TiI4 adsorbed on SiOCH model surface of methylated a-SiO2 (2.8 Si-CH3/nm², 1.4 OH/nm²) (1.45 nm² periodic slab, gas held at 10 Pa) was studied in transition-state theory on ωB97M-V//r²SCAN+rVV10 (remark: not checked against measurements; one patch of a glass that a learned potential made; the slab may have a lower form), where its log10 θ_mol,eq (fractional, non-reactive) at 250 °C equals -7.8.
Within transition-state theory on ωB97M-V//r²SCAN+rVV10, bis(tert-butylimido)bis(dimethylamido)molybdenum adsorbed on hydroxylated monoclinic ZrO2(-111), with 4.5 bridging OH per nm² (1.33 nm² cell, gas at 10 Pa) (remark: not checked against measurements; includes a rearrangement of the surface) is found to have a log10 θ_mol,eq (fractional, non-reactive) at 250 °C of 0.0.
(cyclopentadienyl)trimethoxohafnium adsorbed on a full inhibitor layer of butanethiol (bound by BuSH → C4H9* + S* + ½ H2; 2.7 per nm²) on bare W(110) (1.48 nm² cell, gas at 10 Pa) was studied in transition-state theory on optB88-vdW//r²SCAN+rVV10 (remark: not checked against measurements; with estimated vibrations), where its log10 θ_mol,eq (fractional, non-reactive) at 250 °C equals -5.1.
Within transition-state theory on r²SCAN+rVV10, (diethylamino)trimethylsilane adsorbed on bare (100) face of TiN (1.16 nm² periodic slab, gas held at 10 Pa) (remark: not checked against measurements) is found to have a log10 θ_mol,eq (fractional, non-reactive) at 250 °C of -6.3.